Computed values

Within r2SCAN, Mn2FeZnC (space group P4/mmm) is found to have a volume of 12 Å3/atom.

Within PBE, UIrGa5 (space group P4/mmm) is found to have a ρ_calc of 10.16 g/cm^3, a decomposition energy (negative if stable) of -88 meV atom⁻¹, a cohesive energy (E_coh) of 4.25 eV per atom and a total DOS at the Fermi energy of 0.45 per eV per atom.

A15 Cr3Ge was studied in PBE, where its formation energy equals -0.1 eV per atom.

Within PBE, CaIBr (space group R-3) is found to have a total magnetic moment per atom of 0.0 μB per atom.

U9C3P2S4 (space group P-3m1) was studied in r2SCAN, where its formation energy equals -1.2 eV per atom.

Within r2SCAN+rVV10, Na8SnO6 (space group R-3) is found to have a volume of 12 Å3/atom.

Within PBE, unrelaxed, rutile RuO2 is found to have an average altermagnetic spin splitting (PBE) of 0.000 eV, a largest altermagnetic splitting between spin-up and spin-down bands in PBE of 0.00 eV, a PBE current spin polarization along the optimal direction of 0.0 % and a highest magnetic moment on any atomic site at the PBE level of 0.00 Bohr magnetons.

Within r2SCAN+rVV10, AgI (space group Fm-3m) is found to have a total magnetic moment per atom of 0.0 μB per atom.